Computed values

According to r²SCAN+rVV10, tricarbonyl(trimethylenemethane)ruthenium adsorbed on bare Cu(100) (1.01 nm² cell) (remark: the adsorbed molecule has a nearly broken bond) has a shift in the slab cell's dipole moment caused by adsorption (positive end towards vacuum counted as positive) of -0.02 e Å, a ΔΦ of -0.02 eV, a zero-point vibrational energy correction to E_ads of -0.14 eV and a harmonic adsorption entropy at 250 °C and 1 bar of -181 J/(mol K).